Simulation summary

formula	space group	case	functional	remark	density of states within about 0.2 eV of the Fermi energy [states/eV per atom]
(100) tetragonal MgZrSb surface	P4/nmm	10.8 Å slab	LDA	-	0.530
Ag2Sn	-	film with its surfaces parallel to the (100) planes, t ≈ 7 Å, outermost Sn atoms replaced with In	HISS	doubtful	0.302